First-principles data

We ran r2SCAN on trigonal Li3YAs2 (P-3m1) (with the lattice vectors of Li3AcAs2) and found that its average nearest-neighbor distance at the 14-coordinate Y site is 3.372 Å.